{"formula": "Si(111):H (1 H per top Si)", "case": "etch step (*Si)GeHCl2 + H2O(g) → *SiH + GeHCl2(OH)(g) (H2O breaking the last Ge-Si back bond), supercell cross-section 1.15 nm²", "xc": "r²SCAN+rVV10", "zero-point energy correction to the barrier relative to the adsorbed reactant [eV]": -0.06, "ZPE(TS) − ZPE(separated reactants) [eV]": -0.02, "zero-point energy correction to the adsorption energy prior to reaction [eV]": 0.04, "change in zero-point energy from isolated reactants to isolated products [eV]": -0.01}
{"formula": "α-cristobalite SiO2(101) with 4.9 single silanols per nm²", "case": "etch step (*CH2)(*O)2SiF + H2O(g) → (*O)2SiF(OH) + *CH3 (H2O breaking the Si-C back bond; CH2 in place of one of the site's O neighbours), 1.63 nm² cell", "xc": "r²SCAN+rVV10", "ZPE correction to the activation energy from the adsorbed state [eV]": -0.13, "zero-point correction to the apparent activation barrier, measured from the separated reactants [eV]": -0.02, "ZPE correction to the adsorption energy before reaction [eV]": 0.11, "ΔZPE of reaction (separated reactants → product) [eV]": 0.10}
{"formula": "otherwise clean Si0.5Ge0.5(001)-2×1, strained to the lattice of Si (−2.0%)", "case": "reaction H* + H* → H2(g) (recombinative desorption) at the two atoms of one dimer (Si-H and Ge-H), 2.36 nm² cell", "xc": "r²SCAN+rVV10", "remark": "one random arrangement of the alloy; other bonds change too; the reference surface relaxed to a lower form; the surface rearranged as it relaxed", "zero-point correction to the activation barrier [eV]": -0.09, "ZPE correction to the reaction energy, with separated products as the final state [eV]": -0.15}
{"formula": "β-Si3N4(0001) surface with 6.0 NH2 groups and 6.0 NH groups per nm²", "case": "etch step (*N)2(*NH)Si(OCH3) + HF(g) + H2O(g) → (*N)2(*NH)SiF + CH3OH(g) + H2O(g) (HF replacing OCH3, with H2O as the proton's relay), supercell cross-section 1.50 nm²", "xc": "r²SCAN+rVV10", "zero-point energy correction to the barrier relative to the adsorbed reactant [eV]": 0.03, "ZPE(TS) − ZPE(separated reactants) [eV]": 0.23, "change in zero-point energy on co-adsorption of the two molecules before they react [eV]": 0.20, "change in zero-point energy from isolated reactants to isolated products [eV]": 0.05}